Computed values

bare bixbyite In2O3(111), ligand transfer O* + MoF6 → O-MoF5* + F*, which hands F to a top In atom (originally bonded to 5 O), 1.78 nm² cell by r2SCAN+rVV10 → F-In separation at the saddle point (bond formed in the reaction) 3.42 angstrom, Mo-O separation at the saddle point (bond formed in the reaction) 1.80 angstrom, interatomic Mo-F distance in the activated complex (bond cleaved by the reaction) 2.88 angstrom, ν_imag of the transition state (lower bound) 100 1/cm